With r2SCAN+rVV10, we obtain for ZrCuGa(010) surface in No. 62 (4.1 Å film) a work function of 4.45 eV. With BEEF-vdW, we obtain for a film with its surfaces parallel to the (010) planes of MoRuNi (about 8 Å thick (on the ordered crystal's own axes)) a work function of 4.98 eV. With vdW-DF-cx, we obtain for Hf₄Mn(110) surface in No. 87 (10.9 Å film) a work function of 3.83 eV. Calculations on Mg₃ZnAl₃(101̄1) surface in No. 176 (7.7 Å film) with DFT (PBEsol) yield a work function of 3.98 eV. Calculations on the (101) surface of Hf4AlP in P4/mcc (6.1 Å film) with r2SCAN meta-GGA yield a work function of 3.58 eV. Calculations on the (101) surface of Ti5Ru4Rh in P4/mmm (12.0 Å film) with BEEF-vdW yield a work function of 3.87 eV. Calculations on TaIr(001) surface in No. 51 (14.4 Å film) with r2SCAN+SOC yield a work function of 4.54 eV. Calculations on TiTaGe(001) surface in No. 139 (21.2 Å film) with DFT-LDA yield a work function of 3.90 eV. Calculations on a film with its surfaces parallel to the (0001) planes of ordered GaP₀.₅As₀.₅ (about 13 Å thick, with Al for the outermost Ga) with rMGGAC (remark: doubtful: the run may have ended in a false, metastable or unconverged electronic or spin state) yield a work function of 4.07 eV. Calculations on a (110) film of CaYS2 (about 11 Å thick ({100} on the underlying cubic axes), with Ba for the outermost Ca) with SOGGA (remark: doubtful) yield a work function of 2.14 eV. With DFT (PBEsol), we obtain for Ca₂NiCuSn₄(010) surface in No. 38 (4.4 Å film) a work function of 3.56 eV. With HSE06 hybrid DFT, we obtain for In₃Te(112̄0) surface in No. 166 (8.2 Å film) a work function of 3.95 eV.